Q: What does LAK on r2SCAN geometries give for an In atom (with a share of the trapped electrons; neighbours O at 2.10, 2.13, 2.31 and 2.34 Å; nearest metal Zn at 2.85 Å; 2.83 Å from the defect) at interstitial H (charge -1; as a hydroxyl; nearest metals Zn at 2.5 Å, Ga at 2.6 Å, Zn at 2.6 Å, Ga at 2.8 Å and In at 2.8 Å) in amorphous InGaZnO4 (cooled at 270 K/ps) (remark: such values missed their lab check, which had only other elements; a learned potential made the glass; it may ionize in a larger cell; metals trap two of the electrons, and in HSE06 such forms are almost never as stable as charge +1)?
A: The ¹¹⁵In NQCC (C_Q) is -263 MHz and the quadrupolar asymmetry is 0.38.

Task: estimate the r²SCAN result for an In atom (with a share of the trapped electrons; neighbours O at 2.19, 2.20, 2.23 and 2.25 Å; nearest metal In at 2.89 Å; 4.91 Å from the defect) at interstitial H (charge -1; as a hydroxyl; nearest metals Ga at 2.4 Å, Ga at 2.7 Å, In at 2.7 Å, Ga at 2.8 Å and Ga at 3.1 Å) in In-Ga-Zn oxide (amorphous, 2:1:1 metal atomic ratio) (remark: such values missed their lab check, which had only other elements; a learned potential made the glass; the structure isn't a minimum in HSE06; it may ionize in a larger cell; metals trap two of the electrons, and in HSE06 such forms are almost never as stable as charge +1).
Answer: ¹¹⁵In NQCC (C_Q) -222 MHz and quadrupolar asymmetry 0.89

Q: What does r²SCAN give for an In atom (neighbours O at 2.04, 2.07, 2.13 and 2.53 Å; H at 1.84 Å; nearest metal In at 3.22 Å; 1.84 Å from the defect) at an O vacancy holding one H (charge +1; as H on metal; the missing O was bonded to 3 In and 1 Zn; nearest metals In at 2.1 Å, In at 2.2 Å, Zn at 2.4 Å, In at 2.8 Å and In at 3.4 Å) in amorphous In-Ga-Zn oxide (In:Ga:Zn = 10:1:1) (remark: such values missed their lab check, which had only other elements; a learned potential made the glass; the sign means little, as η is near 1)?
A: The ¹¹⁵In NQCC (C_Q) is 181 MHz and the quadrupolar asymmetry is 0.97.

Task: estimate the HSE06 on r2SCAN geometries result for an In atom (with a share of the trapped electrons; neighbours O at 2.17, 2.20, 2.26 and 2.28 Å; nearest metal In at 3.18 Å; 5.02 Å from the defect) at interstitial H (charge -1; as a hydroxyl; nearest metals Zn at 2.5 Å, In at 2.7 Å, In at 2.7 Å, In at 2.9 Å and Ga at 3.1 Å) in In-Ga-Zn oxide (amorphous, 4:2:3 metal atomic ratio) (remark: such values missed their lab check, which had only other elements; a learned potential made the glass; it may ionize in a larger cell; metals trap two of the electrons, and in HSE06 such forms are almost never as stable as charge +1).
Answer: ¹¹⁵In NQCC (C_Q) 231 MHz and quadrupolar asymmetry 0.26

Q: What does HSE06 on r2SCAN geometries give for an In atom (bonded to 5 O; 2.55 Å from the defect) at interstitial H (charge -1; as a hydroxyl; nearest metals In at 2.4 Å, In at 2.4 Å, In at 2.5 Å, In at 2.9 Å and Ga at 3.0 Å) in amorphous In-Ga-Zn oxide (In:Ga:Zn = 4:1:1) (remark: such values missed their lab check, which had only other elements; a learned potential made the glass; metals trap two of the electrons, and in HSE06 such forms are almost never as stable as charge +1; includes a lasting rearrangement of the glass)?
A: The ¹¹⁵In NQCC (C_Q) is 315 MHz.

Q: What does r²SCAN give for an In atom (bonded to 6 O at 2.07 to 2.40 Å) in glassy In$_2$O$_3$ (defect-free quenched configuration #2) (remark: such values missed their lab check, which had only other elements; a learned potential made the glass; the sign means little, as η is near 1)?
A: The ¹¹⁵In NQCC (C_Q) is 161 MHz and the quadrupolar asymmetry is 0.99.

Task: estimate the r²SCAN result for an In atom (bonded to 5 O at 2.09 to 2.29 Å) in amorphous InZnO_x (In/Zn = 2/1) (defect-free quenched configuration #2) (remark: such values missed their lab check, which had only other elements; a learned potential made the glass).
Answer: ¹¹⁵In NQCC (C_Q) -110 MHz and quadrupolar asymmetry 0.34

Task: estimate the LAK on r2SCAN geometries result for an In atom (bonded to 6 O; 3.39 Å from the defect) at interstitial H (charge -1; as H on metal; nearest metals Zn at 1.6 Å, Zn at 1.7 Å, In at 2.9 Å, In at 3.1 Å and Zn at 3.3 Å) in In-Ga-Zn oxide (amorphous, 2:1:3 metal atomic ratio) (remark: such values missed their lab check, which had only other elements; a learned potential made the glass; usually not the lowest form at this charge).
Answer: ¹¹⁵In NQCC (C_Q) 92 MHz

Task: estimate the r²SCAN result for an In atom (bonded to 6 O at 2.09 to 2.30 Å) in amorphous InGaO_x (In/Ga = 3/1) (defect-free quenched configuration #2) (remark: such values missed their lab check, which had only other elements; a learned potential made the glass).
Answer: ¹¹⁵In NQCC (C_Q) 245 MHz and quadrupolar asymmetry 0.15

Q: What does HSE06 on r2SCAN geometries give for an In atom (bonded to 5 O; 3.33 Å from the defect) at an O vacancy (charge +2; the missing O was bonded to 2 In and 2 Zn; nearest metals In at 2.4 Å, Zn at 2.5 Å, Zn at 2.5 Å, In at 2.7 Å and Zn at 3.0 Å) in In-Ga-Zn oxide (amorphous, 5:1:3 metal atomic ratio) (remark: such values missed their lab check, which had only other elements; a learned potential made the glass)?
A: The ¹¹⁵In NQCC (C_Q) is 260 MHz.

Q: What does LAK on r2SCAN geometries give for an In atom (bonded to 5 O at 2.09 to 2.26 Å) in amorphous InGaO_x (In/Ga = 1/1) (defect-free quenched configuration #3) (remark: such values missed their lab check, which had only other elements; a learned potential made the glass; the sign means little, as η is near 1)?
A: The ¹¹⁵In NQCC (C_Q) is 206 MHz.

Task: estimate the LAK on r2SCAN geometries result for an In atom (bonded to 6 O at 2.08 to 2.30 Å) in amorphous InGaO_x (In/Ga = 2/1) (defect-free quenched configuration #2) (remark: such values missed their lab check, which had only other elements; a learned potential made the glass; the sign means little, as η is near 1).
Answer: ¹¹⁵In NQCC (C_Q) -156 MHz

Task: estimate the r²SCAN result for an In atom (bonded to 5 O; to 6 O without the defect; 3.65 Å from the defect) at an O vacancy holding two H (charge 0; as two H on metals; the missing O was bonded to 4 In; nearest metals In at 1.9 Å, In at 2.2 Å, In at 2.4 Å, In at 2.4 Å and Ga at 3.4 Å) in In-Ga-Zn oxide (amorphous, 3:1:2 metal atomic ratio) (remark: such values missed their lab check, which had only other elements; a learned potential made the glass).
Answer: ¹¹⁵In NQCC (C_Q) 107 MHz and quadrupolar asymmetry 0.63

Task: estimate the r²SCAN result for an In atom (bonded to 6 O; 3.55 Å from the defect) at an O vacancy (charge +2; the missing O was bonded to 1 In and 2 Ga; nearest metals Ga at 2.2 Å, In at 2.6 Å, Ga at 3.0 Å, Zn at 3.4 Å and In at 3.5 Å) in In-Ga-Zn oxide (amorphous, 1:3:2 metal atomic ratio) (remark: such values missed their lab check, which had only other elements; a learned potential made the glass; includes a lasting rearrangement of the glass).
Answer: ¹¹⁵In NQCC (C_Q) 125 MHz and quadrupolar asymmetry 0.44

Q: What does LAK on r2SCAN geometries give for an In atom (with a share of the trapped electrons; neighbours O at 2.11, 2.12, 2.16, 2.36 and 2.44 Å; nearest metal In at 2.79 Å; 4.25 Å from the defect) at interstitial H (charge -1; as a hydroxyl; nearest metals Zn at 2.4 Å, Zn at 2.5 Å, Zn at 2.6 Å, Zn at 2.6 Å and Zn at 2.7 Å) in amorphous InZnO_x (In/Zn = 1/3) (remark: such values missed their lab check, which had only other elements; a learned potential made the glass; it may ionize in a larger cell; metals trap two of the electrons, and in HSE06 such forms are almost never as stable as charge +1)?
A: The ¹¹⁵In NQCC (C_Q) is -165 MHz and the quadrupolar asymmetry is 0.11.

Q: What does HSE06 on r2SCAN geometries give for an In atom (bonded to 5 O; 3.98 Å from the defect) at an O vacancy holding two H (charge +2; as one H on metal and a hydroxyl; the missing O was bonded to 3 In; nearest metals In at 1.8 Å, In at 2.5 Å, In at 2.7 Å, Zn at 3.3 Å and In at 3.5 Å) in In-Ga-Zn oxide (amorphous, 3:1:1 metal atomic ratio) (remark: such values missed their lab check, which had only other elements; a learned potential made the glass)?
A: The ¹¹⁵In NQCC (C_Q) is -238 MHz.